Computed values

Q: What does GGA-PBEsol give for Mo6CuAg [Pm-3, No. 200] (remark: without LO-TO splitting)?
A: The maximum zone-center phonon frequency (no LO-TO splitting) is 251 cm⁻¹.

Task: estimate the MACE-MPA-0 (machine-learned potential) result for YNiHgSi2 [I-4m2] (remark: without LO-TO splitting).
Answer: maximum zone-center phonon frequency (no LO-TO splitting) 443 cm⁻¹